Calculated properties

Compound & Symmetry & Case & Theory & Remark & Result \\
\hline
In-Ga-Zn oxide (amorphous, 4:1:1 metal atomic ratio) & - & In atom (with a share of the trapped electrons; neighbours O at 2.05, 2.19, 2.28 and 2.47 Å; nearest metal In at 2.89 Å; 5.79 Å from the defect) at interstitial H (charge -1; as a hydroxyl; nearest metals In at 2.6 Å, In at 2.7 Å, In at 2.8 Å, Zn at 3.2 Å and In at 3.2 Å) & LAK on r2SCAN geometries & such values missed their lab check, which had only other elements; a learned potential made the glass; it may ionize in a larger cell; metals trap two of the electrons, and in HSE06 such forms are almost never as stable as charge +1; the sign means little, as η is near 1 & ¹¹⁵In nuclear quadrupole coupling constant (C_Q) -315 MHz; electric field gradient asymmetry parameter 0.90 \\
gaseous SnCl(OH)3 & - & name: chlorotrihydroxotin & binary-encounter-Bethe (BEB) theory on Hartree-Fock orbitals with an ωB97M-V threshold & not checked against measurements & total ionisation cross section σ$_{ion}$ for 12 eV electrons 0.00766 Å²; total ionisation cross section σ$_{ion}$ for 15 eV electrons 0.608 Å² \\
outward transport of nitrogen atoms at the ZrSi$_2$ (021) facet terminated by silicon & - & c < a < b axes, N loading 9.8 atoms/nm² (6 per cell), one atom—the most weakly bound—moving from its preferred site 2.58–5.16 Å deep to its preferred site ≤ 2.58 Å deep, rest of the layer on the surface & RPBE on rescaled rev-vdW-DF2 geometries & not checked against measurements; the layer reconstructs the surface, and other reconstructions may be lower & E$_a$ (overall, without ZPE) 0.50 eV \\
InGaZnO$_4$ in the R3m structure with 11.1% Ce occupancy of the Zn positions (dopant density 1.4×10²¹ cm⁻³) & - & crystalline, Ga and Zn in distinct layers, ordered neutral dopants, lattice constants fixed at pristine r2SCAN values, SOC neglected & LAK on r2SCAN geometries & not checked against measurements; one dopant per cell can't show mixed charge states & no. of mobile electrons per dopant atom 1 \\
gaseous OtBu & - & name: tert-butoxyl radical & binary-encounter-Bethe (BEB) theory on G0W0 levels//ωB97X-D3(BJ) & this method missed its lab check & maximum total electron-impact ionization cross section 12.8 Å² \\
(0001) surface of β-Si$_3$N$_4$ bearing 6.0 NH$_2$ and 6.0 NH per square nanometer & - & band of the N-H stretch of hydrogen-bonded NH bonded to two B and Si (one mode per cell) at the reacting site after the step N-H* + B2H6 → N-B2H5* + H2, 1.5 nm² supercell & GGA-PBEsol & not checked against measurements; the product may have lower forms & IR intensity per cell with the field normal to the surface 89 km/mol \\
free-standing wz-ZnO(0001) (bulk space group P6_3mc, thickness of 6 cation layers) & - & adsorption of NH$_2$⁻ at the positive polar face and H⁺ at the opposite face, each at an areal density of 1 per 36 Å², 2×2 cell & r2SCAN+rVV10 & not checked against measurements; unsure, as the film's gap is nearly or fully closed in r2SCAN+rVV10; rough & energy of an S = 1 state with respect to the S = 0 state 2.0 eV \\
Mo-doped MgZnO$_2$ (Pmc2₁), 6.25% Mo_Zn, 1.3×10²¹ cm⁻³ & - & ordered alloy, periodic array of neutral dopants, at the undoped r2SCAN lattice, site symmetry 1, no spin-orbit coupling & r2SCAN meta-GGA & not checked against measurements; another form is close in energy, and other methods may prefer it; dopant states pin the Fermi level, so the carrier count is an estimate & E$_F$ − E$_C$ (rigid-band approximation, undoped host at the same electron concentration) 0.342 eV; DOS at the Fermi level in the rigid-band approximation (undoped host, same electron density) 8.3e+20 per eV per cm³ \\
Ru(0001) (clean surface) & - & C atom (bonded to H, 2 C and Hf; one of 6 alike) of intact adsorbed HfCp2Me2, adsorbed at an areal density of 0.99/nm² & PBEsol ΔSCF on r2SCAN+rVV10 geometries & its lab check passed, but had no case like this; partly dissociated, with a bond stretched by over 18% & C 1s core-level binding energy relative to E$_F$ (calibrated against one experimental peak) 284.55 eV \\
niobium trialuminide & #139 & B interstitial, lowest-energy site, B coordinated by 4 Al and 2 Nb & r2SCAN meta-GGA & - & B vibrational energy ħω (lowest of three modes, frozen host lattice) 69 meV; ħω_2 of B in the frozen host (ω$_1$ ≤ ω$_2$ ≤ ω$_3$) 96 meV; highest vibrational mode energy ħω of B (host atoms fixed) 97 meV \\
quartz-type germania & - & Y atom occupying a Ge lattice site adjacent to a F atom occupying an O lattice site, minimum-energy configuration at every charge state & HSE06 hybrid DFT & the supercell may bias an open shell's anisotropy; not checked against measurements & formation energy change ΔE$_{form}$ at the VBM for defect charge +1 and a -1.5% hydrostatic change in cell volume 47 meV; formation energy change ΔE$_{form}$ at the VBM for defect charge +1 and a +1.5% hydrostatic change in cell volume -50 meV; strain-induced shift in formation energy under -2% in-plane biaxial strain on (001), q = +1, E$_F$ = E$_{VBM}$ 140 meV; strain-induced shift in formation energy under +2% in-plane biaxial strain on (001), q = +1, E$_F$ = E$_{VBM}$ -124 meV; change in defect formation energy at -1% strain under uniaxial stress along [100] for charge state +1, most favorable orientation, Fermi level at the VBM -26 meV; change in defect formation energy at +1% strain under uniaxial stress along [100] for charge state +1, most favorable orientation, Fermi level at the VBM -62 meV \\
free-standing (001) slab of tetragonal (P42/nmc) ZrO$_2$ with 6 cation layers & - & Miller indices referred to a 3.6 × 3.6 × 5.2 Å cell, NH substituted for O, 1 per 26 Å² surface cell on each side & r2SCAN on r2SCAN+rVV10 geometries & not checked against measurements; the bare film is only metastable & E$_{sub}$ per O replaced by NH (referenced to the clean slab, NH$_3$ consumed, H$_2$O formed, negative if favored) 1.121 eV \\
bare tetragonal SrTiO3(001), TiO2-ended & - & ordered monolayer of the sulfonic acid C4H10O3S (R-SO3H → RSO3* + H*, R = butyl, H* on a surface anion), surface density 3.3 molecules per nm², 1 in each cell & rev-vdW-DF2 & this kind of calculation missed its lab check; such changes were mostly too negative & ΔΦ (vacuum level shift, no band bending) 0.56 eV \\
In-Ga-Zn oxide (amorphous, 2:1:3 metal atomic ratio) & - & In atom (bonded to 6 O; 3.78 Å from the defect) at an O vacancy holding one H (charge -1; as H on metal; the missing O was bonded to 2 In and 1 Ga; nearest metals Ga at 2.0 Å, In at 2.4 Å, In at 2.4 Å, Zn at 3.1 Å and Ga at 3.1 Å) & r2SCAN meta-GGA & not checked against measurements; a learned potential made the glass; it may ionize in a larger cell; metals trap two of the electrons, and in HSE06 such forms are almost never as stable as charge +1; includes a lasting rearrangement of the glass; without the cell's charged background, about 0.2 eV higher per unit of positive charge; with the core hole its sign may differ & initial-state ΔBE(In 1s) vs. the In mean in the defect-free film -0.63 eV; initial-state In 1s core-level binding energy shift relative to the same atom in the defect-free structure -0.39 eV \\
AlH(CH$_3$)$_2$I* → Al(CH$_3$)$_2$I* + H* step on a θ-CuAl$_2$(101) slab with mixed Al/Cu termination & - & - & rev-vdW-DF2 & this method missed its lab check; a bond is so stretched that an adsorbate may be little more than its pieces; the barrier may be far too high, as the path may not begin at the reactant's lowest pose; the path may not begin at the reactant's pose; no saddle was found on the path & barrier along the proposed path, relative to the adsorbed reactant 0.34 eV \\
H$_2$O adsorbed on PF$_3$-precovered Rh(111) with 3.0 PF$_3$ per nm² & - & 1.01 nm² surface supercell & rev-vdW-DF2 & - & minimum bond length from adsorbed-species oxygen to surface rhodium 2.26 Å; length of the O–H bond in the adsorbed state 0.98 Å \\
α-quartz SiO2 & P3221 & Al on Si's site next to As on Si's site, net spin 0 μB at charge 0 and 1 μB at charge -1 & r2SCAN meta-GGA & one charge is never the lowest (negative U); such energies were too low in their lab check & vertical electron photoionization energy of the defect in charge state -1 4.70 eV; vertical PL energy, valence band hole captured by the defect at q = -1 1.91 eV \\
ordered Hf$_{0.5}$Zr$_{0.5}$O$_2$ & #7 & W atom occupying a Hf lattice site adjacent to a N atom occupying an O lattice site, polar orthorhombic phase, Hf and Zr in alternate (001) planes, charge -1, spin 1, on the O site with 2 Hf and 2 Zr at a mean 2.19 Å, about C1 symmetry, nucleus: Zr with 6 O at 2.11 to 2.33 Å and 1 N at 2.18 Å, 3.35 Å from the atom with the most spin & DD-PBE0 on HSE06 geometries & hardly checked against measurements for such a metal; the isotropic part is numerically unsure by about 3 MHz; the isotropic part lacks core polarization & ⁹¹Zr isotropic hyperfine coupling constant -8.26 MHz \\
gaseous CrOBr & - & name: bromooxochromium & G0W0@ωB97X-D3(BJ)//ωB97X-D3(BJ) & not checked against measurements & binding energy of the occupied level numbered 7 from the HOMO, degenerate sets counted once 11.9 eV; binding energy of the occupied level numbered 8 from the HOMO, degenerate sets counted once 12.1 eV; binding energy of the occupied level numbered 9 from the HOMO, degenerate sets counted once 13.2 eV; binding energy of the occupied level numbered 10 from the HOMO, degenerate sets counted once 13.3 eV; binding energy of the occupied level numbered 11 from the HOMO, degenerate sets counted once 13.6 eV; binding energy of the occupied level numbered 12 from the HOMO, degenerate sets counted once 14.3 eV \\
an N vacancy with added 2 H near the interface of Si3N4 on Si(001) & - & 0.3 Å into the amorphous Si3N4 from interface 1 & HISS & one site in one model; the carrier is trapped on other atoms nearby; the defect moves or rebonds away from this site; not checked against measurements & reaction energy ΔE for passivation with a reservoir of H$_2$ molecules (Fermi level in the middle of the silicon band gap, negative when exothermic) -3.61 eV \\
unmodified copper (111) & - & ordered monolayer of the phosphonic acid C4H11O3P (R-PO(OH)2 → RPO3* + H2, R = butyl) & r2SCAN+rVV10 on rev-vdW-DF2 geometries & not checked against measurements; a small difference, which magnifies errors; at one density or more, the molecules pull a cation off the surface, and may etch it & incremental reaction energy per added molecule (4.55 → 5.21 nm⁻², negative if exothermic) -0.1 eV \\
O vacancy near the interface of SiO$_2$ on the polar faces of 4H-SiC & - & 2.6 Å into the amorphous SiO2 from interface 2, the C face, (000-1), of 4H-SiC against SiO2, total charge 0, reaction: Si-Si + H2 → Si-H + H-Si & HSE06 hybrid DFT & one path at one site in one model; not checked against measurements & energy of the initial state with respect to the neutral site plus free H$_2$ 0.07 eV; transition-state energy, E$_{TS}$, with the bare neutral site and H$_2$ in the gas phase as the energy zero 2.11 eV; formation energy of the final state from the neutral site and gas-phase H$_2$ -1.37 eV \\
16-formula-unit rock-salt MgO supercell with 1 Sc_Mg and 1 N_O & - & lowest-energy configuration found, zero stress, space group I4mm, pseudocubic axes with a ≤ b ≤ c & DFT-LDA & the same calculation in PBEsol on the r2SCAN+rVV10 structure missed its lab check & electronic dielectric constant along a 3.33; bb component of the electronic dielectric tensor 3.33; high-frequency relative permittivity parallel to the c axis 3.45 \\
single Zn adatom on uncoated GaAs(110) & - & - & rev-vdW-DF2 & the same calculation in r2SCAN+rVV10 missed its lab check on barriers & activation energy for adatom hopping along the easiest direction 0.474 eV; hopping diffusion barrier along the second easiest direction 0.551 eV \\